Calculated properties

| compound | system | functional | remark | impurity segregation energy with respect to a substitutional lattice site in bulk NiSi (negative if bound) [eV] |
|---|---|---|---|---|
| Zn_Si at the (110) twin boundary of MnP-type NiSi | substituting on the most compressed Si site, one solute atom per 0.68 nm² | DFT-r2SCAN | not checked against measurements | -0.35 |